rock salt ZrN, (001) surface, 9.2 Å thick film | vdW-DF (remark: doubtful: it includes the strain energy of another functional's geometry) | E_surf 1.51 J/m²
TiCo in Pm-3m, (110) surface, 8.3 Å thick film | LDA (remark: doubtful) | E_surf 2.09 J/m²
α-WSi2, (110) surface, 20.4 Å thick film | PET-MAD-S 1.6 (machine-learned potential) | E_surf 2.24 J/m²
InLi3 in Fm-3m, (110) surface, 9.4 Å thick film | MACE-MPA-0 (machine-learned potential) | E_surf 0.54 J/m²
FeCo in R-3m, (11-20) surface, 5.1 Å thick film | PET-OMat-S (machine-learned potential) | E_surf 2.41 J/m²
AlRu2Nb in P4/mmm, (110) surface, 4.4 Å thick film | LDA (remark: doubtful: it includes the strain energy of another functional's geometry) | E_surf 2.59 J/m²
Mn2P in P-62m, (10-10) surface, 15.6 Å thick film | PBEsol | E_surf 2.37 J/m²
Al in Fm-3m, (001) surface, 4.0 Å film | r2SCAN+D3(BJ) | E_surf 1.34 J/m² [experiment: Al (fcc, Fm-3m): mean surface energy = 1.14 J/m²]
Fe2Ni in Immm, (010) surface, 8.4 Å film | PBEsol | E_surf 2.72 J/m²
strontianite (SrCO3), (001) surface, 16.8 Å thick film | CHGNet 0.3.0 (machine-learned potential) | E_surf 0.40 J/m²
CuY in Pm-3m, (110) surface, 9.7 Å thick film | PET-OMat-S (machine-learned potential) | E_surf 0.87 J/m²
NiCoVSi3 in R3m, (11-20) surface, 7.6 Å thick film | MACE-MPA-0 (machine-learned potential) | E_surf 1.69 J/m²
AlSc3N4 in R-3m, (11-20) surface, 7.7 Å thick film | r2SCAN+D3(BJ)-ATM | E_surf 3.17 J/m²
Zn2SeTe in P3m1, (11-20) surface, 10.3 Å thick film | PBE (remark: doubtful: it includes the strain energy of another functional's geometry) | E_surf 0.18 J/m²
rock-salt LiCl in Fm-3m, (001) surface, 15.4 Å film | PBEsol | E_surf 0.18 J/m²
In3NAs2 in I-4m2, (100) surface, 6.1 Å film | PBEsol | E_surf 0.65 J/m²
CuAg2Co in Ama2, (100) surface, 8.6 Å thick film | EAM (force field) | E_surf 1.12 J/m²
WSiC2 in Pmn21, (010) surface, 19.9 Å thick film | r2SCAN (remark: doubtful: it includes the strain energy of another functional's geometry) | E_surf 2.79 J/m²
Ni3Cd2Sn2 in C2/m, (110) surface, 7.7 Å film | PET-OMat-S (machine-learned potential) | E_surf 1.00 J/m²
ZnMgO2 in P3m1, (11-20) surface, 9.9 Å thick film | SevenNet-l3i5 (machine-learned potential) | E_surf 1.10 J/m²
InP in P63/mmc, (10-10) surface, 6.7 Å film | PET-OMat-S (machine-learned potential) | E_surf 0.48 J/m² [experiment: InP (F-43m): surface energy = 0.86 J/m² ((110) face, fracture surface energy)]
CaCdGeP2 in P63mc, (11-20) surface, 7.9 Å film | PW91 (remark: doubtful: it includes the strain energy of another functional's geometry) | E_surf 0.60 J/m²
Al2InAs2Sb in Imm2, (100) surface, 8.4 Å thick film | r2SCAN+D3(BJ) (remark: doubtful: it includes the strain energy of another functional's geometry) | E_surf 0.75 J/m²
baddeleyite-type HfO2, (001) surface, 13.2 Å thick film | PET-MAD-S 1.6 (machine-learned potential) | E_surf 1.71 J/m²
Na2HCl in R-3m, (11-20) surface, 7.4 Å thick film | PBE (remark: doubtful: it includes the strain energy of another functional's geometry) | E_surf 0.27 J/m²
α-PtTi, (100) surface, 9.1 Å thick film | MEAM (force field) | E_surf 2.51 J/m²
HfSiO4 in Pmn21, (100) surface, 4.5 Å film | PBEsol | E_surf 1.62 J/m²
orthorhombic RuB2, (100) surface, 5.7 Å thick film | PET-MAD-S 1.6 (machine-learned potential) | E_surf 2.91 J/m²
ZnHgCdTe3 in Imm2, (100) surface, 4.5 Å thick film | LDA (remark: doubtful: it includes the strain energy of another functional's geometry) | E_surf 0.28 J/m²
Cd3HgTe4 in Cm, (010) surface, 11.5 Å film | LDA (remark: doubtful: it includes the strain energy of another functional's geometry) | E_surf 0.28 J/m²
Sn4Ni3 in C2/m, (001) surface, 10.2 Å thick film | r2SCAN (remark: doubtful: it includes the strain energy of another functional's geometry) | E_surf 0.98 J/m²
Sn2Cr in P6422, (0001) surface, 7.4 Å thick film | LDA (remark: doubtful: it includes the strain energy of another functional's geometry) | E_surf 0.75 J/m²